Hf₂VSe₄Te₂ (P3m1, #156) was studied in rev-vdW-DF2, where its formation energy from the elements equals -0.87 eV per atom. Within PET-OMat-S (machine-learned potential), BAl₄P₄As (R3m, #160) is found to have a formation energy from the elements of -0.37 eV per atom.